Calculated properties

## LiMnP [P4/nmm, no. 129]
r²SCAN results
maximum magnetic moment on an individual atom: 3.83 Bohr magnetons
saturation magnetic polarisation Js: 0.00 T
energy change from FM to the most stable non-FM ordering: -526 meV per magnetic atom

## RbBi₅Te₈ [C2/m, no. 12]
r²SCAN+rVV10 results
net magnetic moment μ: 0.00 μB/atom

## Rb₂Hf₂SnO₇ [P1̄, no. 2]
r²SCAN results
ΔEf: -2.74 eV per atom

## Cs₂NaNbS₄ [I4̄2m, no. 121]
GW (G0W0@r²SCAN) results
theoretical band gap: 4.01 eV

## LiSbTeO₆ [P312, no. 149]
r²SCAN results
electronic dielectric constant: 3.37
lowest optic-mode frequency ω_opt,min: 129 cm^-1
highest optical phonon frequency for q → 0 including the nonanalytic term: 731 cm^-1
Li vibrational wavenumber (in phase with its own images): 201 cm^-1

## LuPd3 [Pm-3m]
r²SCAN results
electrical resistivity due to phonon scattering at room temperature in the direction of highest conductivity, calculated with r²SCAN: 8.69 μΩ-cm
resistivity anisotropy ρ_max/ρ_min (r2SCAN): 1
r2SCAN electron-phonon resistivity at 77 K in the Ziman approximation: 1.63 μΩ-cm
r2SCAN relative temperature coefficient of the electron-phonon resistivity, d(ln ρ)/dT, at room temperature: 0.35 % per K
electron momentum relaxation time at room temperature (Drude model): 23.0 fs
intraband plasma energy at the r2SCAN level: 4.95 eV

## TiMnFeCo [F-43m]
r²SCAN results
mean atomic volume: 12.5 A^3/atom

## CaAu₅ [P6/mmm, no. 191]
r²SCAN results
highest zone-centre vibrational wavenumber excluding the longitudinal-optical (LO) shift: 193 cm^-1
lowest optic-mode frequency ω_opt,min: 19 cm^-1
Ca vibrational wavenumber (in phase with its own images): 100 cm^-1